{"formula": "(NO)(CO2)(BF4)", "sg": "P-1", "xc": "BSE on r2SCAN", "linear dichroism in N K-edge XAS [Mb]": 25.85, "Bethe-Salpeter exciton binding energy Eb of the first N 1s absorption peak [eV]": 8.5}